Computed values

formula & symmetry & method & in-plane birefringence Δn \\
\hline
HfSe$_{2}$I$_{2}$ & C2/m, monoclinic & derived from perturbation theory for the dielectric response (r2SCAN) & 0.115 \\
Li$_{2}$Br$_{3}$O$_{2}$(ClO$_{2}$) & P1, triclinic & derived from perturbation theory for the dielectric response (r2SCAN) & 0.421 \\
HfSeS$_{2}$ & P2$_{1}$/m, monoclinic & derived from perturbation theory for the dielectric response (r2SCAN) & 0.201 \\
LaBr$_{4}$O$_{2}$(ClO$_{2}$) & P1, triclinic & derived from perturbation theory for the dielectric response (r2SCAN) & 0.346 \\
HfZrSe$_{4}$S$_{2}$ & Pm, monoclinic & derived from perturbation theory for the dielectric response (r2SCAN) & 0.498 \\
NbS$_{2}$Br$_{2}$ & C2/m, monoclinic & derived from perturbation theory for the dielectric response (r2SCAN) & 0.131 \\
ScSeI & Pmmn, orthorhombic & derived from perturbation theory for the dielectric response (r2SCAN) & 0.029 \\